First-principles data

When the etch step (*O)2Si(CH3)2 + HF(g) + H2O(g) → (*O)SiF(CH3)2 + *OH + H2O(g) (HF breaking the Si-O back bond, with H2O as the proton's relay) on amorphous SiO2 with 4.1 Si-CH3 per nm² (at the Si that starts bonded to O at 1.64, O at 1.65, C at 1.84 and C at 1.85 Å, whose 1.65 Å bond breaks, 1.45 nm² cell) is calculated with r2SCAN+rVV10 (remark: not checked against measurements; one patch of a glass that a learned potential made; one site of one small amorphous model), the ΔE on going from isolated reactants to isolated products at the preferred site among those tested is -1.26 eV. We ran rev-vdW-DF2 on Ti–Br bond cleavage in adsorbed TiBr, leaving Ti* and Br*, on Al3Ti(110) with Al termination (remark: this method puts whole depositions too far uphill; the program warned about an electronic state) and found that its energy of reaction with all species adsorbed separately is 0.86 eV. When the reaction CHCCCHCC* → CCCHCC* + CH* on Ru(10-11) is calculated with optB88-vdW//rev-vdW-DF2 (remark: not checked against measurements), the energy of reaction with all species adsorbed separately is -0.41 eV. We ran ωB97M-V//r2SCAN+rVV10 with a CCSD(T) cluster correction on the etch step (*Si)SiF3 + HCl(g) → *SiH + SiClF3(g) (HCl breaking the last Si-Si back bond; once the site has reacted with 2 HF) on Si(100)-(2×1) slab fully H-capped at the dimers, one H per dimer atom (cell area 1.18 nm²) (remark: not checked against measurements; other bonds change too) and found that its ΔE_rxn (separated reactants → adsorbed products, before desorption) is -0.37 eV. We ran r2SCAN+rVV10//rev-vdW-DF2 on the reaction CHC* → CH* + C* on Ni/Si-terminated NiSi(010) (axes b < a < c) (remark: not checked against measurements) and found that its energy of reaction with all species adsorbed separately is -0.34 eV. We ran RPBE//rev-vdW-DF2 on the reaction CH2CH* → CH2C* + H* on Si-terminated PtSi(011) (axes b < a < c) (remark: not checked against measurements; the surface itself rearranges) and found that its energy of reaction with all species adsorbed separately is 0.75 eV. We ran ωB97M-V//r2SCAN+rVV10 on the reaction Ru(PhEt)(Et-chd·H)* + H2 → RuH(PhEt)* + Et-chd·H2 on noncrystalline Al2O3 having OH at an areal density of 7.2 per nm², plus the surface species produced by O-H* + Ru(PhEt)(Et-chd) → O-Ru(PhEt)(Et-chd·H)* (supercell area of 1.11 nm²) (remark: not checked against measurements; one patch of a glass that a learned potential made; the slab has a lower form) and found that its reaction energy before product desorption, relative to the separated reactants is -1.28 eV, its overall energy change of reaction from isolated reactants to isolated products is -1.25 eV and its ΔE_des (gaseous product) is 0.02 eV. When the MoO2Br2* + B* → MoO2Br* + BBr* step on the (110) surface of Mo is calculated with RPBE//rev-vdW-DF2 (remark: this method puts whole depositions too far uphill), the energy of reaction with all species adsorbed separately is 0.43 eV.